Q: What does LDA on r2SCAN+rVV10 geometries give for a wurtzite-type AlN(0001) layer contacted on both sides by grounded CoSi2(110) electrodes (8 cation monolayers, fluorite-structured CoSi2 epitaxially strained to the film, atomically sharp interfaces, single domain) (remark: the same calculation in r2SCAN+rVV10 missed its lab check; includes any change in the interface's bonding)?
A: The Φn(P away from electrode) − Φn(P toward electrode) is -1.00 eV.

Q: What does LDA on r2SCAN+rVV10 geometries give for the TaC/GaN/TaC stack in short circuit ((0001)-oriented wurtzite film, C-terminated (111) electrodes) (single-domain model, film thickness of 8 cation planes, TaC (rock salt) epitaxially strained to the film) (remark: the same calculation in r2SCAN+rVV10 missed its lab check; an interface reacted; includes any change in the interface's bonding)?
A: The Φn(P away from electrode) − Φn(P toward electrode) is -0.75 eV.

Q: What does TASK on r2SCAN+rVV10 geometries give for a short-circuited W(110)/Hf0.5Zr0.5O2(001)/W(110) capacitor with a polar Pca2_1 film (8 cation planes thick, ordered alloy, bcc W strained to fit the film, abrupt single-domain model, polarization counted from cubic fluorite, with 1/2 H added for each outermost cation at its top interface, at the bottom electrode) (remark: the same calculation in r2SCAN+rVV10 missed its lab check; includes any change in the interface's bonding)?
A: The Φn(P away from electrode) − Φn(P toward electrode) is -0.35 eV.

Q: What does r2SCAN+rVV10 give for a short-circuited metal-insulator-metal stack (metal: Al(111), insulator: wurtzite Al0.67Sc0.33N(0001)) (8 cation planes thick, ordered alloy with zigzag chains of the rarer cation, fcc Al strained to fit the film, abrupt single-domain model, with 1/3 N added for each outermost cation at its top interface, at the top electrode) (remark: this method missed its lab check; an electrode reconstructed; includes any change in the interface's bonding)?
A: The Φn(P away from electrode) − Φn(P toward electrode) is -0.02 eV, the Φn(P away from electrode) − Φn(P toward electrode), scaled to a thick film is -0.02 eV and the effective screening length λ_eff is -0.001 Å.

Q: What does RPBE on r2SCAN+rVV10 geometries give for a SrRuO3/t-BaTiO3 (P4mm)/SrRuO3 (001) junction with RuO2-terminated electrodes at zero bias (short circuit) (21-cation-layer film, BaO termination, SrRuO3 (cubic perovskite) strained to the film lattice, abrupt monodomain model) (remark: the same calculation in r2SCAN+rVV10 missed its lab check; sensitive to spin; a band edge is near the Fermi level in r2SCAN+rVV10, so carriers may spill into the film; includes any change in the interface's bonding)?
A: The Φn(P away from electrode) − Φn(P toward electrode) is 0.79 eV.

Task: estimate the TASK on r2SCAN+rVV10 geometries result for a shorted ferroelectric capacitor with P4mm PbTiO3(001) meeting the terminal Rh plane of RhAl(001) at both interfaces (film: 17 cation layers, termination: PbO, electrodes: RhAl (CsCl prototype) strained to the film, model: abrupt single-domain) (remark: the same calculation in r2SCAN+rVV10 missed its lab check; the electrode is strained by up to 7.8%; includes any change in the interface's bonding).
Answer: Φn(P away from electrode) − Φn(P toward electrode) 0.35 eV

Task: estimate the LDA on r2SCAN+rVV10 geometries result for a short-circuited metal-insulator-metal stack (metal: Mo(110), insulator: wurtzite Al0.67Sc0.33N(0001)) (t = 8 cation layers, ordered zigzag chains of minority cations, bcc Mo strained to film, monodomain, abrupt interfaces) (remark: the same calculation in r2SCAN+rVV10 missed its lab check; includes any change in the interface's bonding).
Answer: Φn(P away from electrode) − Φn(P toward electrode) -0.32 eV

Task: estimate the TASK on r2SCAN+rVV10 geometries result for a SrRuO3/t-KNbO3 (P4mm)/SrRuO3 (001) junction with SrO-terminated electrodes at zero bias (short circuit) (17-cation-layer film, NbO2 termination, SrRuO3 (cubic perovskite) strained to the film lattice, abrupt monodomain model) (remark: the same calculation in r2SCAN+rVV10 missed its lab check; carriers spilled into the film in r2SCAN+rVV10, so barriers and fields reflect a pinned band edge, not the interface; includes any change in the interface's bonding).
Answer: Φn(P away from electrode) − Φn(P toward electrode) 0.75 eV